DFT results

With GGA-PBEsol, we obtain for hexagonal tungsten trioxide in P6/mmm (at 8 GPa) an enthalpy difference with respect to the P4/ncc structure of 111.5 meV atom⁻¹.

With GGA-PBE, we obtain for rhombohedral scandium aluminate in R-3 a computed energy gap of 4.60 eV.

Calculations on trigonal TiMoN2 in P-3m1 with revPBE (remark: doubtful: the k-mesh, or the interpolation on it, may be too coarse) yield a DOS near EF (about ±0.2 eV) of 0.275 states/eV per atom.

Calculations on CdPbSeTe in P3m1 with PET-OMAD-S (machine-learned potential) yield a second-order elastic constant C11 of 39.62 GPa, a second-order elastic constant C12 of 30.96 GPa, a second-order elastic constant C13 of 33.71 GPa, a second-order elastic constant C33 of 39.89 GPa and a second-order elastic constant C44 of 0.06 GPa.

Calculations on orthorhombic Cs2TaNbO6 in Pmm2 with GGA-PBEsol yield a theoretical density of 5.963 g/cm3, a mean nearest-neighbour (NN) spacing of 2.107 Å, a lattice parameter a of 3.821 Å, a cell length b of 7.643 Å, a lattice parameter c of 6.060 Å and an average distance from the Cs site to its 12 nearest neighbors of 3.310 Å.

With r²SCAN, we obtain for orthorhombic calcium bromide a conduction-band effective mass of 0.79 mₑ.

With GGA-PBE, we obtain for tetragonal CdSnS2 in P4mm (remark: doubtful) a DOS near EF (about ±0.2 eV) of 0.127 states/eV per atom.

With GGA-PBEsol, we obtain for tetragonal Pb2HfTiO6 in I4/m (+0.8% equibiaxial strain in (001)) a lattice parameter a of 5.683 Å, a lattice parameter c of 8.029 Å, a theoretical density of 9.438 g/cm3, a mean nearest-neighbour (NN) spacing of 2.114 Å, a shortest Hf–neighbor distance in the first coordination shell of 2.060 Å and a longest Hf bond length in the first coordination shell of 2.078 Å.